PBEsol run on Si(110) with adsorbed H covering the rest of the surface, band of the bend of SiH bonded to three Si (4 modes per cell) at the reacting site before the step SiH3* → SiH* + H2(g) (at two bonded surface atoms (Si-SiH3 and Si-H)), simulation cell of 1.3 nm² finished: ω_harm (intensity-weighted mean) = 589 cm⁻¹
r2SCAN+rVV10 run on OH-terminated α-Al₂O₃(0001) with 15.3 bridging OH nm⁻², band of the O-H stretch of weakly hydrogen-bonded OH bonded to two Al (the higher in wavenumber of 2 such; one mode per cell) at the reacting site after the step O-H* + SiMe2(NMe2)2 → O-SiMe2(NMe2)* + HNMe2, simulation cell of 1.4 nm² (remark: such values missed their lab check in r2SCAN+rVV10; the product may have lower forms) finished: harmonic vibrational frequency = 3893 cm⁻¹, ν̃_harm with H replaced by ²H = 2834 cm⁻¹
PBEsol run on α-cristobalite SiO2(101) with 4.9 single silanols per nm², band of the Hf-O stretch of OH bonded to Hf (mixed with the motion of the slab's own bonds; the highest in wavenumber of 3 such; one mode per cell) at the reacting site before the step Hf-O-H* + SiCl4 → Hf-O-SiCl3* + HCl (earlier: HfCl4 binds at O-H and loses Cl as HCl, then H2O replaces the grafted group's Cl with OH, releasing HCl (three times)), 1.6 nm² cell (remark: such values missed their lab check in r2SCAN+rVV10; less sure, as it couples to atoms that were held) finished: harmonic vibrational frequency = 698 cm⁻¹
r2SCAN+rVV10 run on HfO₂(-111) (monoclinic, hydroxylated, terminal OH 2.3/nm², bridging OH 2.3/nm²), loss peak (mostly the O-H stretch of hydrogen-bonded OH bonded to two Hf; the lower in wavenumber of 2 such) in the infrared difference spectrum (after less before, reacting groups only, field normal to the surface, 20 cm-1 line width) of the step (O)2HfCl2* + H2O → (O)2HfCl(OH)* + HCl (earlier: HfCl4 binds at O-H and loses Cl as HCl, then the grafted group loses Cl as HCl to another O-H), simulation cell of 1.3 nm² (remark: such values missed their lab check in r2SCAN+rVV10; the product may have lower forms) finished: harmonic vibrational frequency = 3220 cm⁻¹
PBEsol at r2SCAN's lattice run on β-Si₃N₄, C interstitial (Cᵢ), charge +1, C1 symmetry, local vibrational mode: the highest of 2, mainly a stretch of N-C finished: harmonic frequency = 1349 cm⁻¹
PBEsol run on AlN(10-10), with one NH2 on each top Al and one H on each top N, band of the N-H stretch of weakly hydrogen-bonded NH bonded to three Al (2 modes per cell) at the reacting site before the step N-H* + SiMe3(NMe2) → N-SiMe3* + HNMe2, 0.9 nm² cell finished: ω_harm (intensity-weighted mean) = 3143 cm⁻¹
RPBE at r2SCAN's lattice run on c-In₂O₃, P atom occupying an O lattice site (P_O), charge +1, C1 symmetry, local vibrational mode: the only one, mainly a stretch of O-P (remark: its lab check passed, but had no case like this) finished: harmonic frequency = 719 cm⁻¹
r2SCAN+rVV10 run on H-covered Ge(111), gain peak (mostly the symmetric As-H stretch of AsH2 bonded to Ge) in the infrared difference spectrum (after less before, reacting groups only, field normal to the surface, 20 cm-1 line width) of the step AsH3(g) + H* → AsH2* + H2(g) (at a surface Ge atom), 1.2 nm² cell (remark: the product may have lower forms) finished: harmonic vibrational frequency = 2148 cm⁻¹